{"compound": "MoAcO4Br", "space_group": "C2/m, #12", "method": "r2SCAN", "effective mass m_n* for electrons 7° away from the a axis [mₑ]": 2.2, "electron effective mass at 7° from the normal to the ab plane [mₑ]": 2.6, "m_e* along b [mₑ]": 2.8}
{"compound": "AgTaTi2", "space_group": "P4/mmm, #123", "method": "r2SCAN", "unscreened free-carrier plasma energy ħω_p [eV]": 3.53, "minimum Drude plasma frequency over polarization directions [eV]": 2.59, "energy of the lowest plasmon mode [eV]": 13.66, "localized surface plasmon resonance quality factor −ε_1/ε_2 at 633 nm": 0.38, "α_s (opaque sample) [%]": 38, "visible light transmittance of a 10 nm film [%]": 23}
{"compound": "GaFeMn2N", "space_group": "C2/m, #12", "method": "r2SCAN", "second-order elastic constant C11 [GPa]": 217, "second-order elastic constant C12 [GPa]": 73.2, "second-order elastic constant C13 [GPa]": 83.4, "second-order elastic constant C22 [GPa]": 208, "second-order elastic constant C23 [GPa]": 81.8, "second-order elastic constant C33 [GPa]": 260}
{"compound": "PdNiCo", "space_group": "C2/m, #12", "method": "r2SCAN", "remark": "metallic, and in good metals electrons carry most of the heat", "B/G": 2.53, "longitudinal wave speed c_L [km s⁻¹]": 5.50, "transverse acoustic velocity [km s⁻¹]": 2.80, "Debye sound velocity v_D [km s⁻¹]": 3.14, "Debye characteristic temperature [K]": 406, "minimum lattice thermal conductivity [W/mK]": 1.2}
{"compound": "Ag9CaSr2", "space_group": "R-3m, #166", "method": "r2SCAN", "worst-axis ρ_0λ [×10⁻¹⁶ Ω m²]": 21.8}
{"compound": "Sn3CaBa", "space_group": "Cmce, #64", "method": "r2SCAN", "E_form [eV/atom]": -0.71}
{"compound": "Au2NbTa", "space_group": "Cmm2, #35", "method": "r2SCAN", "N_5d(E_F) of Ta in states/(eV·Ta atom)": 0.79, "N_4d(E_F) of Nb in states/(eV·Nb atom)": 0.89, "N_5d(E_F) of Au in states/(eV·Au atom)": 0.12}
{"compound": "NbFeBa2O6", "space_group": "Fm-3m, #225", "method": "r2SCAN+U", "magnetization M [μB/atom]": 0.00}